Calculated properties

Li/Hf co-substituted wurtzite AlN with cation-site fractions of 8.33% Li and 16.7% Hf (zero external stress, random alloy modelled by one Al36Hf8Li4N48 SQS) was studied in PBEsol (remark: not checked against measurements), where its a lattice parameter equals 3.215 Å and its c-axis lattice constant equals 4.989 Å. B bound to the Ni vacancy in NiSi (Pnma) (B coordination: 4 Si + 1 Ni, vacancy E_f included, B ref.: B2H6 with H2 evolved, Ni ref.: pure element) was studied in RPBE on rescaled r2SCAN geometries (remark: not checked against measurements), where its E_sol (no ZPE) equals 3.00 eV and its E_sol incl. r2SCAN ZPE equals 2.67 eV. Within r2SCAN with semicore states, a Zn atom (bonded to 4 O at 1.92 to 2.09 Å) in In-Ga-Zn oxide (amorphous, 1:3:6 metal atomic ratio) (defect-free quenched configuration #3) (remark: such values missed their lab check; a learned potential made the glass) is found to have a ⁶⁷Zn quadrupolar coupling constant C_Q of -24.3 MHz. Within DLPNO-CCSD(T)/CBS//B3LYP-D4 plus ωB97M-V/SMD solvation, the aqueous cleavage of the Si-H bond of Si(NH2)3-H (a cluster model of hydrogen-rich nitride or polysilazane) by water (3 additional explicit water molecules, pure water, associative mechanism) (remark: this method missed its lab check) is found to have a free-energy change for forming the third intermediate (cleaved bond, new group at the reaction centre) from the separated reactants at 25 °C of 4.8 kJ mol⁻¹, a TS4 Gibbs energy ΔG referenced to the separate reactants at 25 °C (transfer of hydrogen) of 9.2 kJ mol⁻¹ and a relative free energy of the product complex (PC) at 25 °C, with the sum of the isolated reactants set to zero of -101.2 kJ mol⁻¹. Sr on Zr's site in ZrO2 (Pca21) was studied in HSE06 (remark: this charge state isn't settled), where its nearest-neighbour Sr–O distance, charge state -2 equals 2.27 Å and its Δr(Sr) from the lattice site, q = -2 equals 0.10 Å. Within r2SCAN, an In atom (bonded to 5 O; 3.67 Å from the defect) at an O vacancy holding one H (charge -1; as H on metal; the missing O was bonded to 3 In and 1 Zn; nearest metals In at 1.9 Å, In at 2.2 Å, In at 2.2 Å, In at 2.4 Å and Zn at 2.9 Å) in In-Ga-Zn oxide (amorphous, 4:2:3 metal atomic ratio) (remark: not checked against measurements; a learned potential made the glass; it may ionize in a larger cell; metals trap two of the electrons, and in HSE06 such forms are almost never as stable as charge +1; without the cell's charged background, about 0.2 eV higher per unit of positive charge; with the core hole its sign may differ) is found to have an In 1s XPS binding energy shift (initial-state approximation) referenced to the mean of all In sites in the defect-free film of -0.18 eV and a ΔEB(In 1s, initial state) with respect to the same site in the defect-free cell of -0.14 eV. a PbTiO3(001) thin-film capacitor (polar tetragonal P4mm phase) with TiN(001) electrodes at zero bias (short circuit) (16 cation planes thick, ending in TiO2 below and PbO above, rock-salt TiN strained to fit the film, abrupt single-domain model) was studied in PBEsol on r2SCAN+rVV10 geometries (remark: not checked against measurements; the electrode is strained by up to 8.1%), where its areal energy difference ΔE/A (polarised up minus polarised down) equals 1.74 J/m2. Within HSE06 on r2SCAN+rVV10 geometries, tetragonal (P42/nmc) HfO2 with Ti on 12.5% of the cation sites (clamped to the polar phase's (001) plane at -2% biaxial strain, in its own lowest orientation, one quasi-random Hf28Ti4O64 cell) (remark: not checked against measurements; the tetragonal cell is distorted, and is tetragonal only on average) is found to have a calculated band gap Eg (counting any defect levels) of 5.00 eV. The reaction Si-F + H2O → Si-OH + HF of one molecule with one Si-F bond in Si36F8O68 model of FSG (SiOF) containing 7 atom % F (minimum over the sampled bonds of this type) was studied in rev-vdW-DF2 on r2SCAN+rVV10 geometries (remark: the same calculation in r2SCAN+rVV10 missed its lab check on reaction energies; the glass is a bond-switching model), where its reaction energy ΔE (from the isolated molecule and bare glass, byproduct released as gas, negative if favorable) equals 0.21 eV. gaseous SiOBr2 (name: dibromooxosilicon) was studied in ωB97M-V//ωB97X-D3(BJ), where its proportion of O 2p character in the vertically ionised molecular orbital equals 78 %, its proportion of Br 4p character in the vertically ionised molecular orbital equals 18 % and its r_rms of the orbital vacated on vertical ionisation equals 1.6 Å. Within HSE06 on r2SCAN geometries, an In atom (bonded to 5 O; 3.81 Å from the defect) at an O vacancy holding one H (charge +1; as H on metal; the missing O was bonded to 3 In and 1 Ga; nearest metals Ga at 2.0 Å, In at 2.3 Å, In at 2.4 Å, In at 2.5 Å and In at 2.9 Å) in In-Ga-Zn oxide (amorphous, 3:1:1 metal atomic ratio) (remark: such values missed their lab check, which had only other elements; a learned potential made the glass) is found to have a QCC C_Q for In-115 of 177 MHz. The reaction O-H* + SiMe2(NMe2)2 → O-SiMe2(NMe2)* + HNMe2 (SiMe2(NMe2)2 = bis(dimethylamino)dimethylsilane) on Cu2O(100) with a bridging OH density of 5.6 nm⁻², as a model of the native oxide on Cu (surface cell area 1.43 nm², p = 10 Pa) was studied in transition-state theory on optB88-vdW//r2SCAN+rVV10 (remark: r2SCAN+rVV10 missed its lab check on sticking probabilities), where its Ea(from adsorbed state, 250 °C) in the Arrhenius rate law equals 0.89 eV, its log10(k/s⁻¹) from the adsorbed state at 250 °C equals 3.6, its log10 of the rate constant of the reverse reaction in s⁻¹ at 250 °C equals -3.5 and its decadic logarithm of the reaction probability per incident molecule at 250 °C equals -6.0. The initial uptake of Ge2H6 with no inhibitor on bare Si(100), with buckled dimers (p(2×2)) versus dried amorphous SiO2, with strained, exposed Si and 1.4 free OH per nm² (gas-phase precursor at a pressure of 10 Pa) was studied in transition-state theory on optB88-vdW//r2SCAN+rVV10 (no better than guessing on published processes) (remark: r2SCAN+rVV10 missed its lab check on sticking probabilities; first steps on ideal surfaces, not a film's selectivity; one patch of a glass that a learned potential made; the limits are for a further step that takes 1 s or no time; the slab has a lower form; this approach missed its lab check on selectivity), where its lower bound on log10 S at 400 °C (S being the uptake rate on bare Si divided by that on dried SiO2) equals 5.0, its lower bound on log10 S at 500 °C (S being the uptake rate on bare Si divided by that on dried SiO2) equals 4.5, its lower bound on log10 S at 600 °C (S being the uptake rate on bare Si divided by that on dried SiO2) equals 2.9, its upper bound on log₁₀[r_uptake(bare Si)/r_uptake(dried SiO2)] at T = 400 °C equals 8.8, its upper bound on log₁₀[r_uptake(bare Si)/r_uptake(dried SiO2)] at T = 500 °C equals 8.2 and its upper bound on log₁₀[r_uptake(bare Si)/r_uptake(dried SiO2)] at T = 600 °C equals 9.3. Within PBEsol (partly with r2SCAN force constants) + T-matrix and Boltzmann transport, H_i in B3 AlAs (charge state -1, free-carrier scattering neglected) (remark: the same calculation in r2SCAN missed its lab check on dopants that give free carriers; the defect's scattering is probably a little low) is found to have a critical defect concentration for a 10% drop in κL at 300 K of 5e+18 per cm³ and a critical defect concentration for a 50% drop in κL at 300 K of 7.7e+19 per cm³. Within ωB97M-V//r2SCAN+rVV10, SiHCl3 adsorbed on hydroxylated wurtzite ZnO(10-10), with 3.0 terminal OH, 3.0 bridging OH and 3.0 H2O per nm² (coverage 0.75 per nm², reacted: split into SiOH2Cl2 (with OH from the surface, unbound) and Cl (on Zn), 1 Si-Cl bond opened) (remark: not checked against measurements; other products may be lower) is found to have an adsorption energy of the reacted state relative to the gas-phase molecule (negative if exothermic) of -1.71 eV. Within r2SCAN ΔSCF, Au on Hf's site in monoclinic HfO2 (P21/c) (charge +1, atom: O with 3 Hf at 2.06 to 2.12 Å, 2.8 Å from the defect) (remark: such values missed their lab check) is found to have an oxygen 1s core-electron binding energy minus its value at the same site in the defect-free lattice of -0.52 eV, an O 1s binding energy minus its site-averaged value in the defect-free lattice of -0.28 eV, an initial-state contribution to the O 1s core-level shift relative to the same site in the perfect crystal of -0.52 eV and a final-state term of the O 1s CLS (referenced to the equivalent site in the defect-free bulk) of 0.00 eV. Within r2SCAN, an O atom (bonded to 1 Ga and 2 Zn; 2.99 Å from the defect) at interstitial H (charge -1; as H on metal; nearest metals Zn at 1.7 Å, In at 2.1 Å, Zn at 2.9 Å, In at 2.9 Å and Ga at 3.3 Å) in amorphous InGaZnO4 with a low mass density of 4.75 g cm⁻³ (remark: not checked against measurements; a learned potential made the glass; usually not the lowest form at this charge; without the cell's charged background, about 0.2 eV higher per unit of positive charge; with the core hole its sign may differ) is found to have an O 1s XPS binding energy shift (initial-state approximation) referenced to the mean of all O sites in the defect-free film of -0.57 eV and a ΔEB(O 1s, initial state) with respect to the same site in the defect-free cell of -0.23 eV. Within PBEsol, BaPt2Cd4 (P42/mnm) (r2SCAN structure) is found to have a Sharvin conductance per unit area through the (001) plane of 0.479 ×10¹⁵ S/m², a Sharvin conductance per unit area through the (100) plane of 0.374 ×10¹⁵ S/m², a Sharvin conductance per unit area through the (110) plane of 0.386 ×10¹⁵ S/m², a Sharvin conductance per unit area through the (101) plane of 0.487 ×10¹⁵ S/m² and a Sharvin conductance per unit area through the (111) plane of 0.480 ×10¹⁵ S/m². an isolated pair of neutral C and Lu atoms (lowest electronic state found, relative to the separate atoms) was studied in scalar-relativistic CCSD(T) (remark: not checked against measurements; less sure, as one determinant describes the pair poorly), where its interaction energy ΔE_int at 1.3 Å equals 7.149 eV. Within HSE06, a vacancy of Ga next to interstitial F in wurtzite GaN (P63mc) (charge -1, spin 1/2, about C1 symmetry, nucleus: Ga with 4 N at 1.93 to 1.95 Å, 1.93 Å from the atom with the most spin) (remark: the isotropic part lacks core polarization) is found to have a smallest-magnitude principal value of the ⁶⁹Ga hyperfine tensor of -89.7 MHz, an intermediate-magnitude principal value of the ⁶⁹Ga hyperfine tensor of -97.4 MHz and a gallium-69 hyperfine parameter along the principal axis of strongest coupling of -102 MHz. Within ωB97X-D3(BJ), gaseous SnCl3(OH)⁺ (doublet, cation of: trichloro(hydroxo)tin) is found to have a vibrational zero-point energy of 0.455 eV, a lowest harmonic frequency of 94 1/cm and a maximum harmonic vibrational wavenumber of 3700 1/cm. An O atom (bonded to 3 In and 1 Zn; 2.90 Å from the defect) at interstitial H (charge -1; as a hydroxyl; nearest metals Zn at 2.3 Å, Ga at 2.4 Å, Zn at 2.7 Å, In at 2.8 Å and Ga at 2.8 Å) in In-Ga-Zn oxide (amorphous, 3:1:2 metal atomic ratio) was studied in LAK on r2SCAN geometries (remark: such values missed their lab check; a learned potential made the glass; it may ionize in a larger cell; metals trap two of the electrons, and in HSE06 such forms are almost never as stable as charge +1; includes a lasting rearrangement of the glass), where its ¹⁷O QCC (C_Q) equals 1.55 MHz. a C dangling-bond center (C occupying an outermost-layer Si site, three back bonds to C) near the interface in model 4 of SiO2 on the (0001) and (000-1) faces of 4H-SiC (1.1 Å deep in 4H-SiC, interface 1, Si-face (0001) 4H-SiC/SiO2) was studied in HSE06 (remark: one site in one model; one charge is only metastable; this method failed its lab check), where its vertical transition level for charge 0 to -1 above the VBM of 4H-SiC equals 3.56 eV, its reorganisation energy released in charge state -1 after vertical charge transition from 0 equals 0.21 eV, its vertical transition level for charge -1 to 0 above the VBM of 4H-SiC equals 3.09 eV, its reorganisation energy released in charge state 0 after vertical charge transition from -1 equals 0.27 eV and its mass-weighted distortion ΔQ (0/-1) equals 0.8 amu^½ Å. A Ga atom (neighbours O at 1.82, 1.87 and 1.90 Å; H at 1.73 Å; nearest metal Ga at 2.59 Å; 1.63 Å from the defect) at an O vacancy holding one H (charge 0; as H on metal; the missing O was bonded to 2 Ga and 1 Zn; nearest metals Ga at 1.6 Å, Ga at 1.9 Å, Zn at 2.2 Å, Ga at 3.2 Å and Ga at 3.3 Å) in In-Ga-Zn oxide (amorphous, 1:3:2 metal atomic ratio) was studied in LAK on r2SCAN geometries (remark: a learned potential made the glass; this form is never the stable one in HSE06), where its spin-up minus spin-down s-electron count in the atomic PAW sphere equals 0.006 electrons, its α minus β p-electron population in the atom's PAW sphere equals 0.028 electrons and its d contribution to the atomic spin moment inside the PAW sphere equals 0.023 electrons.